DFT results

Task: estimate the r2SCAN meta-GGA result for Ba5Se3Cl4 in R-3m, no. 166.
Answer: high-frequency dielectric constant 3.77

Task: estimate the r2SCAN meta-GGA result for AlCuLi2P2 in I-42d, no. 122.
Answer: high-frequency dielectric constant 9.13, lowest optical phonon frequency at Γ 97 1/cm and highest zone-centre vibrational frequency including the LO shift 484 1/cm

Q: What does r2SCAN meta-GGA give for Cd2Cl3 in C2/m, no. 12?
A: The high-frequency dielectric constant is 3.43.

Q: What does r2SCAN meta-GGA give for BiTeCl in Pnma, no. 62?
A: The high-frequency dielectric constant is 10.19.

Task: estimate the r2SCAN meta-GGA result for LuRb2CsF6 in P2_1/c, no. 14.
Answer: high-frequency dielectric constant 2.05, lowest optical phonon frequency at Γ 22 1/cm and highest zone-centre vibrational frequency including the LO shift 472 1/cm

Task: estimate the r2SCAN meta-GGA result for W2Cs2O7 in C2/c, no. 15.
Answer: high-frequency dielectric constant 2.60, lowest optical phonon frequency at Γ -16 1/cm and highest zone-centre vibrational frequency including the LO shift 983 1/cm

Task: estimate the GGA-PBEsol result for NaKB2O4 in R3, no. 146.
Answer: high-frequency dielectric constant 2.46, lowest optical phonon frequency at Γ 54 1/cm, highest zone-centre vibrational frequency including the LO shift 1529 1/cm and Pekar factor 1/ε_∞ − 1/ε_0 0.294

Q: What does r2SCAN meta-GGA give for AuLuTe2 in P-42_1m, no. 113?
A: The high-frequency dielectric constant is 13.10.

Q: What does r2SCAN meta-GGA give for langasite-type Ga2Sr3Ge4O14?
A: The high-frequency dielectric constant is 3.32, the lowest optical phonon frequency at Γ is 72 1/cm, the highest zone-centre vibrational frequency including the LO shift is 848 1/cm and the average frequency ω_avg of the polar lattice vibrations is 141 1/cm.

Q: What does r2SCAN meta-GGA give for ReScK2O6 in R-3m, no. 166?
A: The high-frequency dielectric constant is 4.33, the frequency of the lowest-lying optical mode is 43 1/cm, the highest zone-centre vibrational frequency including the LO shift is 911 1/cm, the maximum refractive index n over all polarization directions is 2.19 and the largest principal component of the Born dynamical charge on scandium is 5.73 e.

Q: What does r2SCAN meta-GGA give for zircon-type ScPO4?
A: The high-frequency dielectric constant is 3.55.

Q: What does r2SCAN meta-GGA give for LiNbF6 in Fm-3m?
A: The high-frequency dielectric constant is 2.05, the lowest optical phonon frequency at Γ is -32 1/cm and the highest zone-centre vibrational frequency including the LO shift is 716 1/cm.